Computed values

| formula | symmetry | case | method | result |
|---|---|---|---|---|
| Th2S3-type Ti2O3 | Pnma | (100) surface, 15.8 Å film | PBE | surface formation energy 1.24 J m-2 |
| In2Ga2AlPAs4 | Cm | - | r2SCAN | computed bandgap 0.85 eV |